Calculated properties

- clean InP(110), surface P atom (bonded to 3 In, and to Al of the adsorbate; 0.1 Å below the adsorbate-free surface's top heavy atom; one of 2 alike) beside the adsorbed product of the step AlMe3 → AlMe2* + Me*, surface coverage 0.68 nm⁻²: PBEsol ΔSCF on r²SCAN+rVV10 geometries (remark: its lab check passed, but had no case like this; the product may have lower forms) P 2p3/2 core ionization energy (relative to the vacuum level of the surface with no adsorbate, calibrated using one experimental peak) 133.47 eV, P 2p3/2 binding energy shift relative to the substrate peak -0.04 eV